* amorphous In-Zn oxide (In:Zn = 1:5), O atom (of a hydroxyl; neighbours Zn at 1.95 Å (which has 4 O), Zn at 2.07 Å (4 O), Zn at 2.17 Å (4 O); H at 1.011 Å; 1.01 Å from the defect) at interstitial H (charge +1; as a hydroxyl; nearest metals Zn at 2.3 Å, Zn at 2.4 Å, Zn at 2.8 Å, Zn at 2.8 Å and Zn at 2.8 Å): HSE06 ΔSCF on r²SCAN geometries (remark: a learned potential made the glass; without the cell's charged background, about 0.2 eV higher per unit of positive charge) oxygen 1s core-level binding energy minus its mean value in the film without defects 1.41 eV
* amorphous InGaZnO_x (In/Ga/Zn molar ratio 3/2/1), O atom (bonded to 3 In and 1 Ga; 3.06 Å from the defect) at an O vacancy holding one H (charge +1; as H on metal; the missing O was bonded to 1 In, 1 Ga and 2 Zn; nearest metals In at 2.0 Å, Zn at 2.1 Å, Zn at 2.3 Å, Ga at 2.5 Å and In at 3.6 Å): r2SCAN meta-GGA (remark: not checked against measurements; a learned potential made the glass; includes a lasting rearrangement of the glass; without the cell's charged background, about 0.2 eV higher per unit of positive charge; with the core hole its sign may differ) initial-state oxygen 1s core-electron binding energy minus its mean value in the film without defects 0.58 eV, initial-state ΔBE(O 1s) vs. the same atom without the defect 0.06 eV
* freestanding (-111)-oriented monoclinic HfO$_{2}$ (P21/c) thin film with a thickness of 6 cation layers, H$_{2}$O-covered faces (2 per face), doped with 2 Y on Hf sites and 1 O vacancy per 44 Å² cell, dopants one cation layer below the surface: r²SCAN+rVV10 (remark: not checked against measurements; sensitive to the arrangement of H; the k-mesh can miss a band edge) ionisation energy I for the face near the dopant sites 6.42 eV, E$_{vac}$ − E$_{VBM}$ at the far surface 6.50 eV, dopant-side electron affinity 1.84 eV, electron affinity χ on the far side of the film 1.92 eV, theoretical energy band gap (counting any surface states) 4.58 eV
* dissociation of adsorbed HfNCl$_{3}$ into adsorbed HfCl$_{3}$ and N on Hf/N-terminated HfN(100): RPBE//rev-vdW-DF2 (remark: the saddle has no imaginary mode on a rigid slab; the barrier may be too low, as DFT didn't follow the whole path) reaction barrier measured from the adsorbed reactant 3.85 eV
* Pt solute at the Cu(111)∥BLG coincidence-lattice interface, solute coverage of one atom per 0.66 nm², surface unit cells matched 12:13, relative rotation 16.1°, -1.5% and -1.5% strain on graphene: RPBE+D4 (remark: the same calculation in r2SCAN missed its lab check; an idealized interface, with no sites tried inside the graphene) effect of solute on work of separation, per solute atom, Rice-Wang (positive = cohesion-enhancing, negative = embrittling), Cu-side fracture surface carrying the solute 0.09 eV
* an O vacancy with added 2 H near the interface of monoclinic HfO2(001) on amorphous SiO2, 0.2 Å into the monoclinic HfO2 from interface 1: r2SCAN meta-GGA (remark: one site in one model; the defect moves or rebonds away from this site; the passivant doesn't stay bonded at the defect; not checked against measurements) binding energy (positive if bound) relative to 2 separate atoms of interstitial H 3.2 Å into the amorphous SiO2 (Fermi level at the VBM of monoclinic HfO2) -1.21 eV, binding energy (positive if bound) relative to 2 separate atoms of interstitial H 3.2 Å into the amorphous SiO2 (Fermi level at mid-gap of monoclinic HfO2) -1.21 eV
* H_i in a-In-Ga-Mg-O (In:Ga:Mg = 1:1:1), 154-atom supercell, sample 1, E$_{F}$ at the CBM, referenced to ½H$_{2}$: HISS (remark: a learned potential made the glass; not checked against measurements; corrected for the glass's own relaxation) defect formation energy at the lowest-energy site, q = +1 -0.77 eV
* a shorted capacitor of tetragonal (P4mm) PbZr0.5Ti0.5O3 (001) between Co-ended CoAl(001) electrodes, 17 cation planes thick, ending in PbO, ordered alloy, CsCl-type CoAl strained to fit the film, abrupt single-domain model: r²SCAN+rVV10 (remark: not checked against measurements; sensitive to spin) mid-film electric displacement 79.0 μC/cm2
* atomic Si on the Al-terminated γ-TiAl(110) surface, indices of the four-atom cell, 1.5 Si atoms/nm², most stable site: RPBE on rescaled rev-vdW-DF2 geometries (remark: the same calculation in rev-vdW-DF2 missed its lab check on pure metals; metastable, as a structure with a displaced host atom lies lower) adsorption energy of Si referenced to solid Si, negative if exothermic 0.05 eV
* surface reaction SiHF$_{2}$_ads → SiF$_{2}$_ads + H_ads on single-crystal Pt(111): optB88-vdW//rev-vdW-DF2 (remark: the same calculation in rev-vdW-DF2 missed its lab check; the saddle is mainly another motion than the bond's breaking) reaction barrier measured from the adsorbed reactant 0.08 eV
* Ge(111):Br with one Br per top Ge, etch step (*Ge)3GeBr + HCl(g) → (*Ge)2GeBrCl + *GeH (HCl breaking the Ge-Ge back bond), 1.25 nm² slab cell: r²SCAN+rVV10 product-state length of the new Ge-Cl bond 2.15 Å, product-state length of the new Ge-H bond 1.55 Å
* HfO$_{2}$ (Pca2$_{1}$), La incorporated on the Hf sublattice (La$_{\mathrm{Hf}}$), spin magnetic moments of 2 and 1 μB in charge states +1 and 0, respectively, metastable in charge state 0: DD-r²SCAN (remark: the same atoms are lower as another defect; from an extrapolated curve; such values missed their lab check) reorganization energy in charge state +1, from the optimized geometry of charge state 0 1.17 eV, Huang–Rhys factor in charge state +1, starting from the geometry of charge state 0 33
* adsorbed RuH$_{2}$(PF$_{3}$)$_{4}$ splitting into adsorbed RuH$_{2}$(PF$_{3}$)$_{3}$ and adsorbed PF$_{3}$ on the Al-terminated (100) facet of RuAl, precovered with 1.9 CH$_{3}$CH(CH$_{2}$)CH$_{3}$ nm⁻², slab cell with a surface area of 1.61 nm²: harmonic transition-state theory on r²SCAN+rVV10//rev-vdW-DF2 (remark: the same calculation in rev-vdW-DF2 missed its lab check on clean surfaces' barriers; any barrier to entering the layer is left out; may be too fast, as any rise to the separated fragments isn't counted; further bonds break past the saddle) log10 of the reactive sticking coefficient at 300 °C, neglecting site blocking by the layer -3.2
* interstitial O in non-crystalline Ga-Zn oxide of metal ratio Ga:Zn = 1:2, site mean: HISS + transition-state theory with r²SCAN prefactors (remark: a learned potential made the glass; not checked against measurements; it may sooner change its charge at some sites; a lower hop is often missed) lg of the lowest-barrier migration-hop rate of the surplus oxide ion in s⁻¹, charge -2, at 100 °C 0.7, lg of the lowest-barrier migration-hop rate of the surplus oxide ion in s⁻¹, charge -2, at 250 °C 4.2, lg of the lowest-barrier migration-hop rate of the surplus oxide ion in s⁻¹, charge -2, at 400 °C 6.2
* splitting of surface-bound (CH3)2NNH2 into surface-bound CH3N(CH2)NH2 and one hydrogen adatom on ruthenium (0001) precovered with methylcyclopentadienyl at an areal density of 1.9 nm⁻², supercell area of 1.59 nm²: RPBE//rev-vdW-DF2 (remark: any barrier to entering the layer is left out) E$_{a}$,app (from the gas-phase reactant) 0.97 eV
* dissociation of adsorbed SiH$_{2}$Cl$_{2}$ into SiHCl$_{2}$* and H* on Si-terminated NbSi$_{2}$(10-12) bearing 3.9 N(CH$_{3}$)$_{2}$ per nm², slab cell with a surface area of 1.53 nm²: harmonic transition-state theory on optB88-vdW//rev-vdW-DF2 (remark: the same calculation in rev-vdW-DF2 missed its lab check on clean surfaces' barriers; an adsorbed state may be short-lived; it may split as it lands; the surface itself rearranges; the layer rearranges into a higher form than its reference, and a lower one may exist; getting through the layer probably has a higher barrier) decadic logarithm of the forward rate coefficient in s⁻¹ at 200 °C 8.7, decadic logarithm of the forward rate coefficient in s⁻¹ at 300 °C 9.1, decadic logarithm of the forward rate coefficient in s⁻¹ at 400 °C 9.5
* substitutional Sc on one Al site 2.9 Å below the Al-terminated NiAl(100) surface: RPBE on rescaled rev-vdW-DF2 geometries (remark: the same calculation in rev-vdW-DF2 missed its lab check on pure metals; the clean slab may be magnetic) energy to replace one aluminum atom with scandium using the elemental solids as reservoirs 0.36 eV
* SnF$_{4}$(001), reaction Sn* + 4 F* + SiBr4(g) → Sn vacancy + SnF3Br(g) + SiFBr3(g) at a top Sn atom (originally bonded to 6 F), 1.65 nm² slab cell: HSE06-D3(BJ)//r²SCAN+rVV10 (remark: r2SCAN+rVV10 missed its lab check on which materials etch) energy change of the overall reaction per etched atom 2.93 eV
* hydroxylated alpha-phase Al$_{2}$O$_{3}$ (0001) with 15.3 × 10¹⁴ bridging OH groups per cm², surface O atom (bonded to H and 2 Al, and to Ga of the adsorbate; donating 2 H bonds to O; level with the adsorbate-free surface's top heavy atom; one of 3 alike) beside the adsorbed product of the step O-H* + Ga2Cl6 → O-Ga2Cl5* + HCl, areal coverage of 0.73 per square nanometer: r²SCAN ΔSCF on r²SCAN+rVV10 geometries (remark: its lab check passed, but had no case like this; the product may have lower forms) O 1s BE (vs. E$_{vac}$ of the adsorbate-free surface, one-point calibration to experiment) 536.21 eV, XPS chemical shift of O 1s from the substrate component 1.97 eV, initial-state O 1s chemical shift referenced to the substrate signal 1.59 eV, O 1s core-level shift from the substrate line (final-state part only) 0.38 eV
* rhombohedral LaAlO3 (R-3c), Rh on Al's site: r²SCAN with HSE06 band edges (remark: such peaks were too low in GaN) emission maximum assuming radiative electron capture by a center of charge +1 2.87 eV
* reaction Pt(CH3)3(Cp)* → Pt(CH3)3* + (Cp)* on Si-terminated PtSi(011) (axes b < a < c) precovered with 15.8 Si per nm², slab cell with a surface area of 1.58 nm²: rev-vdW-DF2 (remark: the search may have missed a lower arrangement of the layer; DFT didn't follow the whole path) Pt-C bond length in the transition state (breaking bond) 2.27 Å, absolute value of the transition-state imaginary frequency, frozen slab 50 cm-1, total net Bader charge of the adsorbed species in the TS geometry -0.13 e, ΔZPE‡ (forward) -0.01 eV
* polar orthorhombic (Pca21) HfO2 with Lu on 6.25% of the cation sites and compensating vacancies on 1.56% of the O sites, (001) film at -2% biaxial strain, one quasi-random Hf30Lu2O63 cell, single domain, axis 1 the long one and 3 along the polarization as counted from fluorite: r²SCAN+rVV10 (remark: not checked against measurements) clamped-film piezoelectric coefficient d$_{33}$,f along the film normal -1.76 pm/V
* bixbyite In2O3 (Ia-3), C on O's site next to W on In's site, charge +3, on the In site with 6 O at 2.13 to 2.23 Å, atom: O with 1 C at 1.53 Å, 1 W at 2.01 Å and 1 In at 2.47 Å, 1.5 Å from the defect: HSE06 ΔSCF on r²SCAN geometries (remark: such values missed their lab check) ΔE$_{B}$(O 1s) relative to the perfect crystal 3.08 eV
* bare Mo(110) surface, Cl atom (bonded to W) of intact adsorbed WCl5, areal coverage of 0.89 per square nanometer: r²SCAN ΔSCF on r²SCAN+rVV10 geometries (remark: not checked against measurements; at best metastable, as a reacted form is lower; a charge-transfer final state, so the main line may lie higher) Cl 2p3/2 binding energy shift relative to Cl bonded to H in gas-phase HCl (work function of the adsorbate-free surface added) -5.50 eV, Cl 2p3/2 BE shift due to final-state effects, referenced to Cl bound to H in HCl vapor (WF of the adsorbate-free surface added to the BE) -3.78 eV